DFT results

## Pb3Si3N8 in C2, S substituting for N (site 1 of 4), 6.25% S
r²SCAN+D3(BJ) results
remark: doubtful
near-Fermi-level density of states (DOS, window half-width ≈ 0.4 eV): 0.112 states/eV per atom

## rhombohedral CaZn3O4 in R3m, No. 160, fluorine dopant on an oxygen site (site 2 of 4), 6.25% F
r²SCAN+D4 results
calculated width of the largest electronic gap close to E_F: 1.436 eV
calculated energy gap between occupied and unoccupied states: 0.000 eV

## WRuO4 in Cmmm
PW91 results
near-Fermi-level density of states (DOS, window half-width ≈ 0.2 eV): 0.507 states/eV per atom

## GeSi5 in Cm, neutral Ge-on-Si antisite (site 5 of 10), 36-atom cell, Ge-rich
r2SCAN meta-GGA results
ΔE_f: 0.16 eV